formula; space group; theory; remark; result
Tl2CdPbS4; P4/nbm; HSE06 hybrid DFT; doubtful: it includes the strain energy of another functional's geometry; energy relative to the I-42m order 4.013 meV/atom
Ni3Cu7; No. 12; EAM (force field); -; "shear modulus (Hill average) 58.21 GPa; Young's modulus (Hill average) 154.7 GPa; Poisson's ratio (Hill average) 0.329; longitudinal speed of sound in a polycrystal 5.093 km/s; transverse speed of sound in a polycrystal 2.572 km/s; elastic Debye temperature 378.0 K"
Al7P4As3; No. 160; DFT (PBEsol); -; formation energy -0.51 eV per atom
InGa3BSb5; R3m; HSE06 hybrid DFT; doubtful: it includes the strain energy of another functional's geometry; formation energy 0.01 eV per atom